| formula | system | functional | remark | Fermi-contact term A_iso for W-183, atom of highest spin density, q = 0 [MHz] |
|---|---|---|---|---|
| W on Ga's site with added H near the interface of amorphous Al2O3 on β-Ga2O3(-201) | 0.3 Å into the β-Ga2O3 from interface 1 | HSE | one site in one model; this method missed its lab check | -111.0 |